Calculated properties

## Ga₂AlN₃ (P3m1)
PET-MAD-S 1.6+D3(BJ) (machine-learned potential) results
bulk modulus: 198 GPa

## HfVN₂ (P4/mmm)
MACE-MPA-0 (machine-learned potential) results
bulk modulus: 239 GPa